DFT results

With MS-PBEl, we obtain for the (001) Ba2GeO4 surface (I4/mmm) (slab thickness = 19.4 Å) (remark: doubtful: it includes the strain energy of another functional's geometry) a surface energy σ of 0.21 J m-2.
Calculations on Ti5AlPb2 (I4/mcm) with PBEsol yield a formation enthalpy of -0.21 eV/atom.
Calculations on a neutral As vacancy in AuGeAs2 (I-42d) (32-atom cell, from the pure elements) with PBEsol yield a defect formation enthalpy ΔHf of 1.50 eV.
Calculations on Bi2InSb3Te9 (P3m1) with PBE0 yield a calculated largest energy gap near the Fermi level of 0.953 eV and a calculated electronic gap between occupied and empty levels of 0.953 eV.
With SCAN+rVV10, we obtain for ScCd3InO6 (R3m) a calculated largest energy gap near the Fermi level of 0.691 eV and a calculated electronic gap between occupied and empty levels of 0.691 eV.
Calculations on the point defect V(Se)^{×} in shandite Co3Sn2Se2 (R-3m) (supercell size: 28 atoms, reference: pure elements) with MACE-MPA-0 (machine-learned potential) yield a defect formation enthalpy ΔHf of 1.70 eV.
Calculations on a 2D form of Ca2CdI6 (C2/m) (1-layer-thick film) with r2SCAN+D3(BJ) yield an ionization potential (IP) of 6.91 eV.
With PBEsol, we obtain for the point defect Mg(Al)^{×} in Mg2Au4AgAl (R-3m) (supercell size: 32 atoms, reference: pure elements) a defect formation enthalpy ΔHf of -0.20 eV.
With HSE06, we obtain for Cd4AlGa3As4S4 (R3m) a formation enthalpy of -0.64 eV/atom.
Calculations on the (001) Ti6C2O surface (P42/mnm) (slab thickness = 18.3 Å) with r2SCAN+D3(BJ)-ATM yield a work function of 3.16 eV.
Calculations on a (110)-oriented film of ScIrGa2 (about 8 Å thick, orientation given in the ordered crystal's axes, with magnesium in place of the outermost scandium) with mBEEF yield a mean density of states in a window of roughly ±0.2 eV centred on EF of 0.381 states/eV per atom.
Calculations on Pt5Zn3 (Cmmm) with BEEF-vdW yield a mean density of states in a window of roughly ±0.4 eV centred on EF of 0.507 states/eV per atom.